DFT results

harmonic free energies on RPBE//rev-vdW-DF2 run on atomic H adlayer on Co/Si-terminated CoSi2(110), lateral cell area: 1.21 nm² (remark: not checked against measurements; rough, and ignores reactions) finished: thermodynamic equilibrium coverage (T = 200 °C, p = 10 Pa H2) = 0.0 per nm², thermodynamic equilibrium coverage (T = 300 °C, p = 10 Pa H2) = 0.0 per nm², thermodynamic equilibrium coverage (T = 400 °C, p = 10 Pa H2) = 0.0 per nm²
r2SCAN meta-GGA run on amorphous-phase In2O3, O atom (bonded to 3 In at 2.05 to 2.12 Å), melt-quench model no. 2, without defects (remark: such values missed their lab check; a learned potential made the glass) finished: ¹⁷O C_Q = 5.19 MHz, ηQ = 0.59
a collision-limit estimate on ωB97M-V//PBE0-D3(BJ) run on the gas-phase reaction InH2Me → InHMe + H (remark: not checked against measurements) finished: log10 k∞ (s⁻¹), upper bound, 200 °C = -16.7, log10 k∞ (s⁻¹), upper bound, 300 °C = -10.8, log10 k∞ (s⁻¹), upper bound, 400 °C = -6.7
rev-vdW-DF2 run on SiF* on Si-terminated C54-TiSi2(111) precovered with 17.6 Si*/nm², lateral cell area: 1.36 nm² (remark: this method missed its lab check on clean surfaces; the surface itself rearranges; the layer rearranges into a lower form than its reference; the layer has a lower arrangement that the search missed; the search may have missed a lower arrangement of the layer) finished: energy of formation from HF(g), SiH4(g) and H2(g) = -1.65 eV